Computed values

An N atom (in C9H23HfN2O; bonded to 2 C and Hf; one of 2 alike) of the adsorbed product of the step O-Hf(NEtMe)3* + iPrOH → O-Hf(NEtMe)2(OiPr)* + HNEtMe (earlier: Hf(NEtMe)4 binds at O-H and loses NEtMe as HNEtMe) on α-cristobalite SiO2(101) surface with 4.9 single silanol groups per nm² (surface coverage 0.61 nm⁻²) was studied in PBEsol ΔSCF on r2SCAN+rVV10 geometries (remark: its lab check passed, but had no case like this; the product may have lower forms), where its N 1s binding energy (referenced to the vacuum level of the adsorbate-free surface, calibrated to one measured line) equals 402.81 eV.